Simulation summary

Within HISS, low-density amorphous InGaZnO₄ (mass density 5.53 g/cm³) containing an H_i defect (sample-averaged value) (remark: a learned potential made the glass; not checked against measurements; some of its traps are shallow in r2SCAN, and may ionise in a larger cell) is found to have a trap depth below EC of the (+1/-1) level, with the energetically preferred site taken for each charge of -0.15 eV.